Calculated properties

Task: estimate the r2SCAN+D3(BJ) result for a neutral missing O atom (Va_O) (site 1 of 3) in V3O7 (Pmmn) (supercell size: 40 atoms).
Answer: average nearest-neighbor outward relaxation at the defect site 0.885 Å and maximum host-atom displacement Δr_max 0.885 Å

Task: estimate the DFT (PBEsol) result for a neutral missing Ga atom (V_Ga) in Cr2GaSe4 (Fd-3m) (supercell size: 28 atoms).
Answer: average nearest-neighbor outward relaxation at the defect site -0.016 Å and maximum host-atom displacement Δr_max 0.091 Å

Task: estimate the DFT (r2SCAN) result for a neutral missing Cu atom (V_Cu) (site 1 of 2) in Cu2HgBr3I (P1) (supercell size: 35 atoms).
Answer: average nearest-neighbor outward relaxation at the defect site -0.001 Å and maximum host-atom displacement Δr_max 0.252 Å

Task: estimate the DFT (r2SCAN) result for a neutral Hf-on-Zn antisite (Hf_Zn) in ZnHfN2 (I-42d) (supercell size: 32 atoms).
Answer: average nearest-neighbor outward relaxation at the defect site 0.021 Å and maximum host-atom displacement Δr_max 0.067 Å

Task: estimate the DFT (r2SCAN) result for a neutral In-on-Al antisite (In_Al) (next to 4 Sb) in In2AlPSb2 (P3m1) (supercell size: 48 atoms).
Answer: average nearest-neighbor outward relaxation at the defect site 0.113 Å and maximum host-atom displacement Δr_max 0.146 Å

Q: What does DFT (r2SCAN) give for a neutral Y vacancy (next to 2 Al and 4 Cl) in Y4AlCl5 (P-1) (30-atom cell)?
A: The average nearest-neighbor outward relaxation at the defect site is 0.009 Å and the maximum host-atom displacement Δr_max is 0.570 Å.

Task: estimate the DFT (r2SCAN) result for a neutral S vacancy (site 1 of 2) in Cd2SSe (P3m1) (32-atom cell).
Answer: average nearest-neighbor outward relaxation at the defect site -0.281 Å and maximum host-atom displacement Δr_max 0.780 Å

Task: estimate the DFT (r2SCAN) result for a neutral Ti-on-Nb antisite in TiNbMo2 (Fm-3m) (32-atom cell).
Answer: average nearest-neighbor outward relaxation at the defect site 0.003 Å and maximum host-atom displacement Δr_max 0.022 Å

Q: What does DFT (r2SCAN) give for a neutral Au vacancy in MnAu2Al (P4/mmm) (32-atom cell) (remark: not the ground state)?
A: The average nearest-neighbor outward relaxation at the defect site is -0.056 Å and the maximum host-atom displacement Δr_max is 0.149 Å.

Q: What does DFT (r2SCAN) give for a neutral missing In atom (V_In) (site 2 of 5) in In5GaP5Sb (Pmm2) (supercell size: 24 atoms)?
A: The average nearest-neighbor outward relaxation at the defect site is -0.471 Å and the maximum host-atom displacement Δr_max is 0.658 Å.

Task: estimate the DFT (PBEsol) result for a neutral In vacancy in Ta3In2Se6 (C2) (33-atom cell).
Answer: average nearest-neighbor outward relaxation at the defect site -0.055 Å and maximum host-atom displacement Δr_max 0.158 Å

Task: estimate the DFT (r2SCAN) result for a neutral Mg-on-Cu antisite (Mg_Cu) in Mg4Au3Cu (R-3m) (supercell size: 32 atoms).
Answer: average nearest-neighbor outward relaxation at the defect site 0.115 Å and maximum host-atom displacement Δr_max 0.124 Å